{"compound": "orthorhombic InS", "method": "GGA-PBEsol", "lowest optical phonon at the zone centre (negative if imaginary) [cm⁻¹]": 42.03}
{"compound": "BaGa2", "space_group": "P4/nmm", "method": "r2SCAN meta-GGA", "lowest optical phonon at the zone centre (negative if imaginary) [cm⁻¹]": 73.39}